Calculated properties

We ran DFT (r2SCAN) on an O vacancy (charge +1; the missing O was bonded to 3 Ga; nearest metals Ga at 1.8 Å, Ga at 1.9 Å, Ga at 2.2 Å, Zn at 2.8 Å and Ga at 3.5 Å) in amorphous In-Ga-Zn oxide (In:Ga:Zn = 1:2:1) (remark: not checked against measurements; a learned potential made the glass; this form is never the stable one in HSE06) and found that its overall ESR hyperfine broadening from In, Ga and H nuclei (standard deviation σ) is 105.3 mT, its rms EPR linewidth ΔB_rms (whole pattern, In, Ga and H hyperfine structure, top-contributing nucleus left out) is 10.2 mT and its normalized participation ratio of the spin density (~170-atom cell) is 0.031. We ran LAK on r2SCAN geometries on an O vacancy holding one H (charge 0; as H on metal; the missing O was bonded to 1 In and 2 Zn; nearest metals Zn at 1.6 Å, In at 2.1 Å, Zn at 2.3 Å, In at 2.9 Å and Zn at 3.4 Å) in amorphous In-Zn oxide (In:Zn = 1:1) (remark: not checked against measurements; a learned potential made the glass; this form is never the stable one in HSE06) and found that its overall ESR hyperfine broadening from In, Ga and H nuclei (standard deviation σ) is 292.6 mT, its rms EPR linewidth ΔB_rms (whole pattern, In, Ga and H hyperfine structure, top-contributing nucleus left out) is 20.6 mT and its normalized participation ratio of the spin density (~160-atom cell) is 0.050. We ran HSE06 on r2SCAN geometries on an O vacancy with one H 2.7 Å away (charge 0; as H on metal; the missing O was bonded to 3 In; the metals nearest to the vacant site are In at 1.7 Å, Zn at 2.4 Å, In at 2.5 Å, Zn at 2.5 Å and Zn at 3.2 Å) in amorphous In-Zn mixed oxide with a molar In-to-Zn ratio of 2:1 (remark: not checked against measurements; a learned potential made the glass; the structure isn't a minimum in HSE06; it may ionize in a larger cell; this form is never the stable one in HSE06) and found that its overall ESR hyperfine broadening from In, Ga and H nuclei (standard deviation σ) is 359.1 mT, its rms EPR linewidth ΔB_rms (whole pattern, In, Ga and H hyperfine structure, top-contributing nucleus left out) is 15.0 mT and its normalized participation ratio of the spin density (~170-atom cell) is 0.034. When an O vacancy holding one H (charge 0; as H on metal; the missing O was bonded to 2 In and 1 Ga; nearest metals Ga at 1.8 Å, In at 2.3 Å, Zn at 2.9 Å, In at 3.0 Å and Ga at 3.1 Å) in amorphous InGaZnO4 of low density (4.75 g/cm³) is calculated with LAK on r2SCAN geometries (remark: not checked against measurements; a learned potential made the glass; this form is never the stable one in HSE06), the overall ESR hyperfine broadening from In, Ga and H nuclei (standard deviation σ) is 754.1 mT, the rms EPR linewidth ΔB_rms (whole pattern, In, Ga and H hyperfine structure, top-contributing nucleus left out) is 19.8 mT and the normalized participation ratio of the spin density (~170-atom cell) is 0.020. When an O vacancy with one H 2.1 Å away (charge 0; as H on metal; the missing O was bonded to 3 Ga; the metals nearest to the vacant site are Ga at 1.1 Å, Ga at 1.8 Å, Ga at 3.0 Å, Ga at 3.5 Å and Ga at 3.7 Å) in amorphous Ga2O3 is calculated with DFT (r2SCAN) (remark: not checked against measurements; a learned potential made the glass; this form is never the stable one in HSE06), the overall ESR hyperfine broadening from In, Ga and H nuclei (standard deviation σ) is 40.1 mT, the rms EPR linewidth ΔB_rms (whole pattern, In, Ga and H hyperfine structure, top-contributing nucleus left out) is 7.9 mT and the normalized participation ratio of the spin density (~180-atom cell) is 0.038. We ran HSE06 on r2SCAN geometries on an O vacancy holding one H (charge 0; as H on metal; the missing O was bonded to 2 Ga and 2 Zn; nearest metals Zn at 1.8 Å, Ga at 2.1 Å, Zn at 2.6 Å, Ga at 2.8 Å and Zn at 3.1 Å) in amorphous Ga-Zn mixed oxide with a molar Ga-to-Zn ratio of 1:1 (remark: not checked against measurements; a learned potential made the glass; it may ionize in a larger cell; this form is never the stable one in HSE06) and found that its overall ESR hyperfine broadening from In, Ga and H nuclei (standard deviation σ) is 106.7 mT, its rms EPR linewidth ΔB_rms (whole pattern, In, Ga and H hyperfine structure, top-contributing nucleus left out) is 6.0 mT and its normalized participation ratio of the spin density (~160-atom cell) is 0.033. When an O vacancy (charge +1) in amorphous In-Ga oxide (In:Ga = 1:2) is calculated with LAK on r2SCAN geometries (remark: not checked against measurements; a learned potential made the glass; such forms are almost never the stable ones; some sites may ionize in a larger cell), the rms width of the whole ESR spectrum from In, Ga and H hyperfine splittings (mean of 28 sites) is 172.5 mT, the minimum standard deviation of the full EPR spectrum due to In, Ga and H hyperfine coupling among 28 sites is 48.5 mT, the maximum standard deviation of the full EPR spectrum due to In, Ga and H hyperfine coupling among 28 sites is 646.9 mT and the site-to-site scatter (1σ, 28 sites) in the standard deviation of the entire EPR pattern arising from In, Ga and H hyperfine interactions is 145.4 mT. When an O vacancy with one H 3.2 Å away (charge 0; as H on metal; the missing O was bonded to 4 In; the metals nearest to the vacant site are In at 1.9 Å, In at 2.0 Å, In at 2.4 Å, In at 3.8 Å and In at 3.8 Å) in amorphous In-Ga mixed oxide with a molar In-to-Ga ratio of 3:1 is calculated with HSE06 on r2SCAN geometries (remark: not checked against measurements; a learned potential made the glass; it may ionize in a larger cell; this form is never the stable one in HSE06), the overall ESR hyperfine broadening from In, Ga and H nuclei (standard deviation σ) is 462.7 mT, the rms EPR linewidth ΔB_rms (whole pattern, In, Ga and H hyperfine structure, top-contributing nucleus left out) is 62.8 mT and the normalized participation ratio of the spin density (~180-atom cell) is 0.042.